{"formula": "amorphous InGaZnO_x (In/Ga/Zn molar ratio 3/2/1)", "case": "Ga atom (neighbours O at 1.79, 1.80, 1.83 and 1.95 Å; nearest metal In at 3.02 Å; 2.36 Å from the defect) at interstitial H (charge +1; as a hydroxyl; nearest metals Ga at 2.4 Å, In at 2.5 Å, In at 2.8 Å, In at 2.9 Å and In at 3.0 Å)", "xc": "LAK ΔSCF on r2SCAN geometries", "remark": "not checked against measurements; a learned potential made the glass; without the cell's charged background, about 0.2 eV higher per unit of positive charge", "EB(Ga 2p) − ⟨EB(Ga 2p, defect-free film)⟩ [eV]": 0.24}
{"formula": "magnesium oxide MgO", "case": "(F(O)–Ga(Mg)) defect complex, charge +1, spin 1/2, about C4v symmetry, nucleus: O with 5 Mg at 2.09 to 2.13 Å and 1 Ga at 2.15 Å, 2.15 Å from the atom with the most spin, mean of 4 alike", "xc": "DD-PBE0 on HSE06 geometries", "remark": "this charge is never the stable one", "a_iso(¹⁷O) [MHz]": -109, "¹⁷O dipolar hyperfine coupling T (A∥ = a_iso + 2T) [MHz]": -13.1, "CQ(¹⁷O) [MHz]": -1.46, "integrated spin magnetization in the atom's Voronoi volume [electrons]": 0.087}
{"formula": "gallium arsenide GaAs", "case": "(Si(As)–V(As)) defect complex, charge +1, spin 1/2, about Cs symmetry, nucleus: Ga with 4 As at 2.45 to 2.47 Å, 4.02 Å from the atom with the most spin, mean of 2 alike", "xc": "PBEsol on HSE06 geometries", "remark": "this charge is never the stable one; the isotropic part lacks core polarization", "isotropic hyperfine parameter a(⁶⁹Ga) [MHz]": 41.5, "anisotropic part (A∥ − a_iso)/2 of the ⁶⁹Ga hyperfine interaction [MHz]": 3.55}
{"formula": "polar Pca2₁ ZrO2 with cation-site V and anion-site N fractions of 3.12% and 1.56% respectively", "case": "unstressed, one Zr31VO63N SQS, uniform polarization inversion, SA-type oxygen displacement across the cation planes, Pbcm structure on the path", "xc": "HSE06 on r2SCAN+rVV10 geometries", "remark": "not checked against measurements", "transition-state energy for polarization switching, relative to the initial polar state [meV per formula unit]": 161.0}
{"formula": "non-crystalline In-Ga oxide of metal composition In:Ga = 1:5", "case": "Ga atom (bonded to 5 O at 1.85 to 2.12 Å), quenched sample no. 3, free of defects", "xc": "DFT (r2SCAN)", "remark": "such values missed their lab check; a learned potential made the glass; the sign means little, as η is near 1", "⁷¹Ga quadrupole coupling C_Q (eQV_zz/h) [MHz]": 16.3, "quadrupolar asymmetry": 0.94}
{"formula": "dimerized Si(100) (2×1) with a single F chemisorbed on every dimer atom", "case": "one impact of a neutral 25 eV Xe atom, along the normal, straight-in line passing 1.31 Å from Si (z = −2.5 Å) and 0.63 Å from Si (z = −3.9 Å), z from the top, slab at 0 K, depth convention positive below the host's highest atom", "xc": "r2SCAN molecular dynamics", "remark": "one trajectory, not a mean", "projectile nearest-neighbour distance after 1.3 fs [angstrom]": 3.63, "projectile nearest-neighbour distance after 11.6 fs [angstrom]": 3.14, "projectile nearest-neighbour distance after 22.3 fs [angstrom]": 2.71, "projectile nearest-neighbour distance after 33.2 fs [angstrom]": 2.42, "projectile nearest-neighbour distance after 44.5 fs [angstrom]": 2.43, "projectile nearest-neighbour distance after 55.9 fs [angstrom]": 2.72}
{"formula": "amorphous InGaZnO_x (In/Ga/Zn molar ratio 2/1/3)", "case": "O atom (bonded to 1 In and 3 Zn at 1.97 to 2.14 Å), quenched sample no. 6, free of defects", "xc": "HSE06 on r2SCAN geometries", "remark": "such values missed their lab check; a learned potential made the glass", "¹⁷O quadrupole coupling constant (C_Q) [MHz]": 2.97}
{"formula": "4H-SiC", "sg": "No. 186", "case": "(N(C)–S(C)) defect complex, 4H polytype, charge 0, spin 1/2, on the hexagonal site of C and the quasi-cubic site of C, about Cs symmetry, nucleus: Si with 3 C at 1.84 Å and 1 S at 2.33 Å, with the most spin", "xc": "hybrid DFT (HSE06)", "remark": "probably depends on the cell's size; the isotropic part lacks core polarization", "smallest-magnitude principal value of the ²⁹Si hyperfine tensor [MHz]": -34.4, "²⁹Si A-tensor principal component of second-largest magnitude [MHz]": -34.5, "²⁹Si HF tensor principal value Aii (largest in magnitude) [MHz]": -117}